First-principles data

N4Ta2Zn (space group I41/amd, #141), lithium atom occupying a zinc lattice site, on 1 of 4 sublattice sites by r2SCAN+D3(BJ)-ATM (remark: doubtful) => total spin magnetic moment of the cell 0.375 Bohr magnetons, max. atomic spin moment m_s 0.036 Bohr magnetons
Cl6LiPbRb (space group P312, #149), neutral native chlorine interstitial, 27-atom supercell by r2SCAN meta-GGA => total spin magnetic moment of the cell 1 Bohr magnetons, max. atomic spin moment m_s 0.208 Bohr magnetons
magnesium orthovanadate (Mg3V2O8) (space group Cmce, #64), tungsten atom occupying a vanadium lattice site, on 1 of 4 sublattice sites by r2SCAN meta-GGA => total spin magnetic moment of the cell 1 Bohr magnetons, max. atomic spin moment m_s 0.750 Bohr magnetons
RbCrSe2 (space group R3m), neutral Se vacancy (site 1 of 2), 28-atom cell by DFT-LDA => total spin magnetic moment of the cell 23 Bohr magnetons, max. atomic spin moment m_s 3.645 Bohr magnetons
kesterite CZGS (space group I-4, #82), iridium atom occupying a germanium lattice site, on 1 of 4 sublattice sites by RS-DDH (remark: doubtful) => total spin magnetic moment of the cell 1 Bohr magnetons, max. atomic spin moment m_s 0.508 Bohr magnetons
NaO8Rb3W2 (space group P-3m1, #164), vanadium atom occupying a tungsten lattice site, on 1 of 6 sublattice sites by r2SCAN+rVV10 => total spin magnetic moment of the cell 1 Bohr magnetons, max. atomic spin moment m_s 0.382 Bohr magnetons
CdCl6V2 (space group C2/m, #12), titanium atom occupying a vanadium lattice site, on 1 of 6 sublattice sites by r2SCAN+rVV10 (remark: not the ground state) => total spin magnetic moment of the cell 17 Bohr magnetons, max. atomic spin moment m_s 2.620 Bohr magnetons
PdSiTi (space group Pnma, #62), manganese atom occupying a titanium lattice site, 12.5% Mn doping by r2SCAN meta-GGA (remark: doubtful: the moment doesn't fit the electron count, so bands are partly filled on this k-mesh) => total spin magnetic moment of the cell 3.253 Bohr magnetons, max. atomic spin moment m_s 3.903 Bohr magnetons
O8PtS2 (space group C2/m, #12), neutral copper at an interstitial site, 33-atom supercell by DFT (PBEsol) => total spin magnetic moment of the cell 1 Bohr magnetons, max. atomic spin moment m_s 0.591 Bohr magnetons
GaAl3P2As2 (space group P3m1), neutral Al vacancy (next to 1 As and 3 P), 32-atom cell by WC (remark: doubtful: the moment doesn't fit the electron count, so bands are partly filled on this k-mesh) => total spin magnetic moment of the cell 0.757 Bohr magnetons, max. atomic spin moment m_s 0.068 Bohr magnetons
hexagonal lanthanum(III) oxide (space group P-3m1, #164), bromine atom occupying an oxygen lattice site (4-fold site), on 1 of 27 sublattice sites by r2SCAN+D3(BJ)-ATM (remark: doubtful) => total spin magnetic moment of the cell 0.500 Bohr magnetons, max. atomic spin moment m_s 0.013 Bohr magnetons
FrRhF6 (space group R-3), Cl substituting for F, 1 in 18 by r2SCAN meta-GGA => total spin magnetic moment of the cell 6 Bohr magnetons, max. atomic spin moment m_s 1.119 Bohr magnetons